Simulation summary

PBEsol run on γ′-trinickel aluminide (space group #221), Ge_Al defect, 11.1% Ge substitution finished: lattice constant a = 3.520 Å, ⟨d⟩ from the doped site to its 12 NNs = 2.484 Å, relative variation of the volume per atom = 0.058 %
HISS run on TaFePt14 (space group #123), neutral Fe_Pt defect (site 3 of 5), 32-atom simulation cell finished: total spin magnetic moment of the cell = 20.42 Bohr magnetons, maximum local spin moment = 3.882 Bohr magnetons
r²SCAN+D3(BJ)-ATM run on Ba6PdAg5 (space group #12), neutral Pd_Ag defect (next to 8 Ba), 36 atoms per supercell, pure elements as reference finished: energy of formation = -0.69 eV
PBEsol run on TaWMo3 (space group #107) finished: ΔH_f = -0.12 eV per atom
HSE06 run on Sr3Al2SnGe (space group #44), (100) surface, 6.5 Å thick film (remark: doubtful: it includes the strain energy of another functional's geometry) finished: surface energy σ = 0.89 J/m2
vdW-DF3-opt2 run on TiNbGe (space group #129), (101) surface, 9.7 Å thick film finished: vacuum work function = 3.56 eV
r2SCAN run on Ti3AuC (space group #63), neutral v_Au defect, 30 atoms per supercell, pure elements as reference finished: energy of formation = 2.65 eV
M08-SO run on RbMgBiCl6 (space group #149), neutral Li_i defect, 27-atom simulation cell finished: calculated E_LUMO − E_HOMO = 4.209 eV, total spin magnetic moment of the cell = 1 Bohr magnetons, maximum local spin moment = 0.506 Bohr magnetons
LDA run on W2Ir3RhAl2 (space group #107) finished: density of states within about 0.4 eV of the Fermi energy = 0.311 states/eV per atom, energy relative to the composition-weighted average of WRh2Al and WIr2Al in their P4/mmm forms = -4.015 meV/atom
MS-PBEl run on Pb5Se5S (space group #12) (remark: doubtful: it includes the strain energy of another functional's geometry) finished: ΔH_f = -0.32 eV per atom
WC run on La4RhPd (space group #124), (101) surface, 9.5 Å thick film finished: density of states within about 0.2 eV of the Fermi energy = 1.076 states/eV per atom
PBEsol run on NpOS (space group #129), As_S defect, 1 of 8 replaced finished: lattice constant a = 3.743 Å, lattice parameter c = 6.637 Å, ⟨d⟩ from the doped site to its 13 NNs = 3.041 Å, relative variation of the volume per atom = 0.647 %
PBEsol run on Fe7Co5Pd2 (space group #123) finished: lattice constant a = 2.737 Å, lattice parameter c = 21.77 Å
GAM run on VNbO4 (space group #35), (100) surface, 6.6 Å thick film finished: ionisation energy = 4.86 eV
optB88-vdW run on GaBAsSb (space group #25), neutral Ga_Sb defect, 32-atom simulation cell finished: density of states within about 0.4 eV of the Fermi energy = 0.102 states/eV per atom
r²SCAN0 run on LiNbO3-type zinc metagermanate (space group #161), Te_Zn defect, 1 of 8 replaced finished: calculated widest gap in the density of states around E_F = 3.062 eV, calculated E_LUMO − E_HOMO = 3.062 eV